- tetragonal BaMoO4, substitutional Mn on the Mo site (Mn_{Mo}), 1 in 4: r²SCAN+rVV10 (remark: doubtful: it includes the strain energy of another functional's geometry) substitutional energy 3.53 eV
- Hf3 Te2 (space group I4/mmm, tetragonal), substitutional Ir on the Hf site (Ir_{Hf}) (10-fold site), 1 in 15: MS0 (remark: doubtful: it includes the strain energy of another functional's geometry) substitutional energy 0.11 eV
- C1 Ge8 Sn5 (space group Cm, monoclinic), substitutional Pb on the Sn site (Pb_{Sn}) (site 5 of 5), 1 in 15: SOGGA (remark: doubtful: it includes the strain energy of another functional's geometry) substitutional energy 0.73 eV
- GeSi2 (space group Pmna), Co substituting for Si (next to 4 Si), 1 in 16: AM05 (remark: doubtful: it includes the strain energy of another functional's geometry) substitutional energy 1.61 eV
- BaCa2Mg9 (space group C2/m), Cu substituting for Mg (site 2 of 3), 1 in 27: PET-OMat-S (machine-learned potential) substitutional energy 0.25 eV
- Ba2 Bi2 Mg1 (space group C2/c, monoclinic), substitutional Au on the Mg site (Au_{Mg}), 1 in 6: LDA (remark: doubtful: it includes the strain energy of another functional's geometry) substitutional energy 0.93 eV
- Au1 Hf4 Pt3 (space group Pm, monoclinic), substitutional Pd on the Au site (Pd_{Au}), 1 in 4: AM05 (remark: doubtful: it includes the strain energy of another functional's geometry) substitutional energy -0.41 eV
- In2 Zn1 (space group Fm-3m, cubic), substitutional Hg on the In site (Hg_{In}), 1 in 16: PET-MAD-S 1.6 (machine-learned potential) substitutional energy 0.00 eV